Simulation summary

An O atom (bonded to 2 In, 1 Ga and 1 Zn; 3.74 Å from the defect) at an O vacancy (charge +2; the missing O was bonded to 1 In, 1 Ga and 2 Zn; nearest metals Ga at 2.0 Å, Zn at 2.1 Å, Zn at 2.2 Å, In at 2.4 Å and Ga at 3.5 Å) in amorphous InGaZnO4 was studied in LAK on r2SCAN geometries (remark: such values missed their lab check; a learned potential made the glass), where its quadrupole coupling C_Q of ¹⁷O equals 2.22 MHz. An O atom (bonded to 1 In and 2 Ga at 1.82 to 2.09 Å) in indium gallium oxide (amorphous, 1 In per 1 Ga) (pristine structure from quench run 4) was studied in r2SCAN (remark: such values missed their lab check; a learned potential made the glass), where its quadrupole coupling C_Q of ¹⁷O equals 5.29 MHz and its field-gradient asymmetry η equals 0.30. Within LAK on r2SCAN geometries, an O atom (bonded to 2 In and 2 Zn at 1.94 to 2.22 Å) in amorphous In-Ga-Zn oxide (In:Ga:Zn = 5:1:3) (defect-free, quenched sample 2) (remark: such values missed their lab check; a learned potential made the glass) is found to have a quadrupole coupling C_Q of ¹⁷O of 2.83 MHz. An O atom (bonded to 3 In; 3.48 Å from the defect) at an O vacancy holding one H (charge -1; as H on metal; the missing O was bonded to 4 In; nearest metals In at 2.2 Å, In at 2.4 Å, In at 2.5 Å, In at 2.6 Å and In at 2.6 Å) in amorphous multicomponent oxide with In, Ga and Zn cations in a mole ratio of 10:1:1 was studied in HSE06 on r2SCAN geometries (remark: such values missed their lab check; a learned potential made the glass; it may ionize in a larger cell; metals trap two of the electrons, and in HSE06 such forms are almost never as stable as charge +1), where its quadrupole coupling C_Q of ¹⁷O equals 6.50 MHz.